Q: What does DFT (PBEsol) give for Nb3Zr (Cmmm, No. 65)?
A: The theoretical energy gap is 0.0 eV.
Measurements on Zr0.25Nb0.75 (alloy) find a band gap of 0 eV (metallic, no gap).

Q: What does DFT (PBEsol) give for substitutional Te on the Sb site (site 2 of 2) in Ga3P2Sb (P3m1, No. 156) (25% Te)?
A: The a is 3.983 angstrom, the c-axis length is 20.02 angstrom, the mean distance between the dopant and its 4 nearest neighbours is 2.701 angstrom and the relative change in volume per atom is 0.860 %.

Q: What does MACE-MPA-0 (machine-learned potential) give for a Rh2Ru5(100) slab (C2/m, No. 12) (4.4 Å film)?
A: The surface energy is 2.6 J m⁻².

Q: What does DFT (PBEsol) give for a neutral Ga vacancy defect (site 1 of 2) in AlGa2InO6 (R3, No. 146) (40-atom cell)?
A: The total spin magnetic moment of the cell is 2.999 μ_B and the largest local magnetic moment (spin contribution) is 0.344 μ_B.